Calculated properties

According to r²SCAN with semicore states, an In atom (bonded to 6 O at 2.12 to 2.32 Å) in a-InGaZnO4 model prepared by cooling at 270 K/ps (pristine, quenched model 8) (remark: such values missed their lab check, which had only other elements; a learned potential made the glass; the sign means little, as η is near 1) has a ¹¹⁵In quadrupolar coupling constant C_Q of -100 MHz.